Calculated properties

| compound | space group | method | atomic volume [Å³/atom] |
|---|---|---|---|
| monoclinic Nb2TiVSe8 | C2/m, monoclinic | PBEsol | 20.4 |
| cubic Ca6N2BiSb | Fm-3m, cubic | PBE | 23.5 |
| rhombohedral YGaO3 | R-3c, rhombohedral | PBE | 11.5 |
| ScTaGa2As2 | F222 | SevenNet-0 (machine-learned potential) | 17.2 |
| orthorhombic ZrHf2GeO8 | Pmm2, orthorhombic | MACE-MPA-0 (machine-learned potential) | 19.9 |
| tetragonal AlGaB2As4 | P-42m, tetragonal | PBEsol | 17.9 |
| cubic Ga3BAs4 | P-43m, cubic | MACE-MPA-0 (machine-learned potential) | 21.1 |
| triclinic ScTaO4 | P-1, triclinic | PBEsol | 10.8 |